* Ga3Zr (space group C2/m, monoclinic), neutral vacant Zr site (VZr), 32-atom cell, Zr-rich: PBE energy of formation 2.4 eV
* SnAgLiAs2 (space group P-4m2, tetragonal): PBE+D3 density of states within about 0.4 eV of the Fermi energy 0.152 states/eV per atom